Simulation summary

LDA predicts that zinc-blende gallium(III) antimonide [F4̄3m, No. 216] (+3% biaxial strain in (110), no Poisson relaxation) has a theoretical band gap of 0.0 eV. Experiment gives unstrained GaSb (ZnS type, F-43m) a band gap of 0.7 eV (298 K).
PBEsol predicts that Ba₂ScBiO₆ [R3̄, No. 148] (+2% (0001) biaxial strain) has an energy relative to the unstrained cell of 9.421 meV/atom and a mean in-plane stress, positive in tension of 5.080 GPa.
WC gives Sr7CaAs4 [R3m] a theoretical band gap of 0.0 eV.
LDA predicts that CaRu₃B₂ [P6/mmm, No. 191] has a formation energy of -0.3 eV per atom.
r²SCAN50 gives CsH₂PO₃S [Cm, No. 8] a theoretical band gap of 8.6 eV.
M06-SX predicts that chalcopyrite zinc tin nitride [I4̄2d, No. 122] (+1% (001) biaxial strain) has a volume of 13 Å³ per atom.
optB88-vdW predicts that TiW5Al2C4 [P3m1] (remark: doubtful: it includes the strain energy of another functional's geometry) has a formation energy of -0.1 eV per atom.
PBEsol predicts that K₂CdSnS₄ [C2, No. 5] has a bulk modulus of 23 GPa.
PET-OMat-S (machine-learned potential) gives ordered Ba₀.₅Ca₀.₅Zn₀.₅Mg₀.₅ [F4̄3m, No. 216] (remark: without LO-TO splitting) a highest zone-center phonon frequency of 167 cm⁻¹.
r2SCAN predicts that Cs₂MgI₂Cl₂ [I4/mmm, No. 139] has a static dielectric constant of 13.
vdW-DF-cx gives ordered In₀.₅Al₀.₅Cl₃ [C2, No. 5] (+1% biaxial strain in (001), no Poisson relaxation) an energy relative to the unstrained cell of 1.180 meV/atom and a mean in-plane stress, positive in tension of 0.719 GPa.
r²SCAN+D3(BJ) predicts that TaPt₂S₃Se₃ [P3m1, No. 156] has a formation energy of -0.7 eV per atom.
PBEsol predicts that ordered In₀.₈Al₀.₂P₀.₂As₀.₈ [Imm2, No. 44] (uniaxial strain ∥ [100]: +3%) (remark: without LO-TO splitting) has a highest zone-center phonon frequency of 335 cm⁻¹.
HSE06 predicts that InAlBSb3 [P3m1] has a formation energy of 0.2 eV per atom.
r2SCAN gives Ba₂TiSnO₆ [Fm3̄m, No. 225] a lattice constant a of 8.124 Å, a density of 6.656 g/cm³ and a mean distance to the nearest neighbour of 2.171 Å.
r2SCAN gives CdY₄Se₇ [Cm, No. 8] a transverse speed of sound in a polycrystal of 2.338 km/s and an elastic Debye temperature of 263.7 K.
r2SCAN gives Zr₆C₅ [C2/m, No. 12] a theoretical band gap of 0.0 eV.
HSE06 predicts that Si₅C [Imm2, No. 44] (at 3 GPa) has a volume of 16 Å³ per atom.
r2SCAN gives BeCd₄Se₃Te₂ [Imm2, No. 44] (at the lattice parameters of BeZn₄Se₃Te₂) a lowest optical phonon at the zone centre (negative if imaginary) of -39.71 cm⁻¹, a mean electronic relative permittivity of 6.904 and a long-wavelength refractive index (mean over directions) of 2.627.
LDA gives Zr₆AuSn [Pm3̄, No. 200] a density of states within about 0.2 eV of the Fermi level of 0.521 states/eV per atom.
sX-LDA gives CdSnAsSb [Cc, No. 9] a theoretical band gap of 0.0 eV.
HSE06 gives TiV₂Si₂C₅ [P3m1, No. 156] a lowest optical phonon at the zone centre (negative if imaginary) of 80.18 cm⁻¹.
PET-MAD-S 1.6+D3(BJ) (machine-learned potential) gives ordered Al₀.₇₅Ga₀.₂₅SF [P3m1, No. 156] a shear modulus (Hill average) of 22.26 GPa, a Young's modulus (Hill average) of 55.91 GPa, an elastic constant C11 of 102.8 GPa, an elastic constant C12 of 35.77 GPa, an elastic constant C13 of 17.97 GPa and an elastic constant C33 of 39.39 GPa.
HSE06 gives D03 Mg₃La (remark: doubtful: the k-mesh, or the interpolation on it, may be too coarse) a density of states within about 0.2 eV of the Fermi level of 0.382 states/eV per atom and a mean Fermi velocity of 7.276 10⁵ m/s.